{"compound": "Y4HfZrO10 (yttrium hafnium zirconium oxide)", "space_group": "Amm2", "method": "DFT-r2SCAN", "ΔEf [eV/atom]": -3.89}